DFT results

compound  space group  case  theory  result
Mn3Cd3O8  C2/m, monoclinic  uniaxially strained by +0.75% along [010]  MACE-MPA-0 (machine-learned potential)  energy relative to the unstrained cell 0.241 meV/atom; uniaxial stress, positive in tension 0.795 GPa
AgIn  Pm  +0.8% biaxial strain in the (001) plane  PBEsol  energy relative to the unstrained cell 0.718 meV/atom; mean in-plane stress, positive in tension 0.697 GPa
ordered In0.5Ga0.5P0.5As0.5  Pmm2, orthorhombic  +1.5% biaxial (001) strain at constant perpendicular cell length  MACE-MPA-0+D3(BJ) (machine-learned potential)  energy relative to the unstrained cell 4.994 meV/atom; mean in-plane stress, positive in tension 2.101 GPa
Sr2TiN2Br2  I4/mmm  +0.8% uniaxial strain along [001]  PBE  energy relative to the unstrained cell 0.030 meV/atom; uniaxial stress, positive in tension 0.053 GPa